With binary-encounter-Bethe (BEB) theory on Hartree-Fock orbitals with an ωB97M-V threshold, we obtain for gaseous ZnCp (name: (cyclopentadienyl)zinc) (remark: this method missed its lab check) a peak total electron-impact ionization cross section of 13.7 Å².
Calculations on gaseous MoF2Cl2 (name: dichlorodifluoromolybdenum) with binary-encounter-Bethe (BEB) theory on G0W0 levels//ωB97X-D3(BJ) (remark: not checked against measurements) yield a peak total electron-impact ionization cross section of 13.3 Å² and an electron energy at the peak of the ionization cross section of 84 eV.
Calculations on gaseous Ni(NH2) (name: amidonickel) with binary-encounter-Bethe (BEB) theory on G0W0 levels//ωB97X-D3(BJ) (remark: not checked against measurements) yield a peak total electron-impact ionization cross section of 7.90 Å² and an electron energy at the peak of the ionization cross section of 94 eV.
With binary-encounter-Bethe (BEB) theory on G0W0 levels//ωB97X-D3(BJ), we obtain for gaseous AlH(NEt2) (name: (diethylamido)hydridoaluminium) (remark: this method missed its lab check) a peak total electron-impact ionization cross section of 18.3 Å².
With binary-encounter-Bethe (BEB) theory on G0W0 levels//ωB97X-D3(BJ), we obtain for gaseous AlBr3(CO) (name: tribromo(carbonyl)aluminium) (remark: this method missed its lab check) a peak total electron-impact ionization cross section of 18.0 Å².
Calculations on gaseous RuHF (name: fluorohydridoruthenium) with binary-encounter-Bethe (BEB) theory on G0W0 levels//ωB97X-D3(BJ) (remark: not checked against measurements; a ground state's spin is unsure) yield a peak total electron-impact ionization cross section of 7.23 Å² and an electron energy at the peak of the ionization cross section of 86 eV.
With binary-encounter-Bethe (BEB) theory on G0W0 levels//ωB97X-D3(BJ), we obtain for gaseous AlCl3(PMe3) (name: trichloro(trimethylphosphine)aluminium) (remark: this method missed its lab check) a peak total electron-impact ionization cross section of 26.0 Å².
Calculations on gaseous GaH2(SMe) (name: dihydrido(methanethiolato)gallium) with binary-encounter-Bethe (BEB) theory on G0W0 levels//ωB97X-D3(BJ) (remark: this method missed its lab check) yield a peak total electron-impact ionization cross section of 11.1 Å².
Calculations on gaseous AlMe(OAc) (name: (acetato)(methyl)aluminium) with binary-encounter-Bethe (BEB) theory on Hartree-Fock orbitals with an ωB97M-V threshold (remark: this method missed its lab check) yield a peak total electron-impact ionization cross section of 12.5 Å².
Calculations on gaseous AlMe2(OMe) (name: methoxodimethylaluminium) with binary-encounter-Bethe (BEB) theory on G0W0 levels//ωB97X-D3(BJ) (remark: this method missed its lab check) yield a peak total electron-impact ionization cross section of 14.4 Å².
Calculations on gaseous Ge(OH)(OiPr) (name: hydroxo(isopropoxo)germanium) with binary-encounter-Bethe (BEB) theory on G0W0 levels//ωB97X-D3(BJ) (remark: this method missed its lab check) yield a peak total electron-impact ionization cross section of 15.7 Å².
With binary-encounter-Bethe (BEB) theory on G0W0 levels//ωB97X-D3(BJ), we obtain for gaseous SiCl3(NSi2H6) (name: trichloro(disilylamino)silane) (remark: this method missed its lab check) a peak total electron-impact ionization cross section of 22.9 Å².
Calculations on gaseous Nb(O)Et3 (name: triethyloxoniobium) with binary-encounter-Bethe (BEB) theory on Hartree-Fock orbitals with an ωB97M-V threshold (remark: not checked against measurements) yield a peak total electron-impact ionization cross section of 22.7 Å² and an electron energy at the peak of the ionization cross section of 76 eV.
Calculations on gaseous SbMe2(NCO) (name: (isocyanato)dimethylantimony) with binary-encounter-Bethe (BEB) theory on G0W0 levels//ωB97X-D3(BJ) (remark: this method missed its lab check) yield a peak total electron-impact ionization cross section of 15.5 Å².
Calculations on gaseous GaMe2(vinyl) (name: dimethyl(vinyl)gallium) with binary-encounter-Bethe (BEB) theory on G0W0 levels//ωB97X-D3(BJ) (remark: this method missed its lab check) yield a peak total electron-impact ionization cross section of 15.1 Å².
With binary-encounter-Bethe (BEB) theory on Hartree-Fock orbitals with an ωB97M-V threshold, we obtain for gaseous [LiCl]2 (name: lithium chloride dimer) (remark: this method missed its lab check) a peak total electron-impact ionization cross section of 9.94 Å².
Calculations on gaseous Ta(NtBu)H (name: (tert-butylimido)hydridotantalum) with binary-encounter-Bethe (BEB) theory on G0W0 levels//ωB97X-D3(BJ) (remark: not checked against measurements; a ground state's spin is unsure; spin-contaminated; lacks the spin-orbit correction) yield a peak total electron-impact ionization cross section of 21.1 Å² and an electron energy at the peak of the ionization cross section of 66 eV.
With binary-encounter-Bethe (BEB) theory on Hartree-Fock orbitals with an ωB97M-V threshold, we obtain for gaseous SOF4 (name: thionyl tetrafluoride) (remark: this method missed its lab check) a peak total electron-impact ionization cross section of 6.99 Å².
Calculations on gaseous InH(OH)2 (name: hydridodihydroxoindium) with binary-encounter-Bethe (BEB) theory on G0W0 levels//ωB97X-D3(BJ) (remark: this method missed its lab check) yield a peak total electron-impact ionization cross section of 8.83 Å².
With binary-encounter-Bethe (BEB) theory on Hartree-Fock orbitals with an ωB97M-V threshold, we obtain for gaseous SnF4(NHMe2) (name: (dimethylamine)tetrafluorotin) (remark: this method missed its lab check) a peak total electron-impact ionization cross section of 13.2 Å².
With binary-encounter-Bethe (BEB) theory on Hartree-Fock orbitals with an ωB97M-V threshold, we obtain for gaseous BaCl2 (name: barium dichloride) (remark: this method missed its lab check; too low, as an outer core shell is left out) a peak total electron-impact ionization cross section of 11.9 Å².
With binary-encounter-Bethe (BEB) theory on G0W0 levels//ωB97X-D3(BJ), we obtain for gaseous AlH2(OH) (name: dihydrido(hydroxo)aluminium) (remark: this method missed its lab check) a peak total electron-impact ionization cross section of 5.71 Å².
With binary-encounter-Bethe (BEB) theory on G0W0 levels//ωB97X-D3(BJ), we obtain for gaseous B(SiCl3)Cl2 (name: dichloro(trichlorosilyl)borane) (remark: this method missed its lab check) a peak total electron-impact ionization cross section of 20.9 Å².
Calculations on gaseous CHFBr (name: bromofluoromethyl radical) with binary-encounter-Bethe (BEB) theory on G0W0 levels//ωB97X-D3(BJ) (remark: this method missed its lab check) yield a peak total electron-impact ionization cross section of 7.30 Å².
With binary-encounter-Bethe (BEB) theory on G0W0 levels//ωB97X-D3(BJ), we obtain for gaseous GaH2Br (name: bromodihydridogallium) (remark: this method missed its lab check) a peak total electron-impact ionization cross section of 8.22 Å².
With binary-encounter-Bethe (BEB) theory on G0W0 levels//ωB97X-D3(BJ), we obtain for gaseous AgMe (name: methylsilver) (remark: not checked against measurements) a peak total electron-impact ionization cross section of 9.69 Å² and an electron energy at the peak of the ionization cross section of 76 eV.
With binary-encounter-Bethe (BEB) theory on Hartree-Fock orbitals with an ωB97M-V threshold, we obtain for gaseous SiHI2 (name: diiodosilyl radical) (remark: this method missed its lab check) a peak total electron-impact ionization cross section of 14.1 Å².
Calculations on gaseous CoCp(NCMe) (name: (acetonitrile)(cyclopentadienyl)cobalt) with binary-encounter-Bethe (BEB) theory on Hartree-Fock orbitals with an ωB97M-V threshold (remark: not checked against measurements; a ground state's spin is unsure) yield a peak total electron-impact ionization cross section of 19.2 Å² and an electron energy at the peak of the ionization cross section of 84 eV.
Calculations on gaseous FeF(CO) (name: carbonylfluoroiron) with binary-encounter-Bethe (BEB) theory on G0W0 levels//ωB97X-D3(BJ) (remark: not checked against measurements) yield a peak total electron-impact ionization cross section of 8.29 Å² and an electron energy at the peak of the ionization cross section of 106 eV.
With binary-encounter-Bethe (BEB) theory on G0W0 levels//ωB97X-D3(BJ), we obtain for gaseous IrMeF3 (name: trifluoro(methyl)iridium) (remark: not checked against measurements; a ground state's spin is unsure) a peak total electron-impact ionization cross section of 11.8 Å² and an electron energy at the peak of the ionization cross section of 97 eV.
With binary-encounter-Bethe (BEB) theory on G0W0 levels//ωB97X-D3(BJ), we obtain for gaseous OsOF3 (name: trifluorooxoosmium) (remark: not checked against measurements) a peak total electron-impact ionization cross section of 9.57 Å² and an electron energy at the peak of the ionization cross section of 106 eV.
Calculations on gaseous SnOBr2 (name: dibromooxotin) with binary-encounter-Bethe (BEB) theory on Hartree-Fock orbitals with an ωB97M-V threshold (remark: this method missed its lab check) yield a peak total electron-impact ionization cross section of 12.1 Å².